Simulation summary

polar orthorhombic (Pca21) Hf0.5Zr0.5O2 with Sm on 6.25% of the cation sites and compensating vacancies on 1.56% of the O sites, stress-free, single Hf15Zr15Sm2O63 special quasirandom structure, collective polarization reversal through the Pbcm intermediate with oxygen crossing the cation planes | GGA-PBEsol (remark: the same calculation in r2SCAN+rVV10 missed its lab check; real films switch at far lower fields) | intrinsic coercive field from the path's steepest slope (forward): 17.3 MV/cm | intrinsic coercive field from the path's steepest slope (backward): 16.5 MV/cm
decomposition of chemisorbed or physisorbed Hf(NH)I4 to surface-bound Hf(NH)I3 and I on Hf/N-terminated HfN(100) | rev-vdW-DF2 (remark: this method puts whole depositions too far uphill; the program warned about an electronic state) | reaction energy (each species adsorbed separately): -0.93 eV